Calculations on Cd2O4SnZn (space group Amm2) (at 4 GPa) with PBE+D3(BJ) (remark: doubtful) yield a lattice constant a of 4.337 Å, a lattice constant b of 6.960 Å, a lattice constant c of 7.049 Å, a longest distance from O to its first shell of neighbours of 2.316 Å and a change in volume of -4.123 %.

Calculations on chalcopyrite As2GeZn with DFT (r2SCAN) yield a lattice constant a of 5.674 Å, a lattice constant c of 11.21 Å, a density of 5.299 g/cm³, a mean distance to the nearest neighbour of 2.445 Å and a shortest distance from Zn to another atom of 2.450 Å. In experiments on As2GeZn (I-42d), a = 5.672, c = 11.153 Å (chalcopyrite, 298 K) and the density is 5.32 g/cm³ (chalcopyrite).